Within DFT (PBEsol), Na2CdZrO4 (sodium cadmium zirconium oxide) (space group No. 82) is found to have a volume of 16.0 Å³/atom.
TiCuGa2 intermetallic (space group No. 123) was studied in BLYP, where its volume equals 15.5 Å³/atom.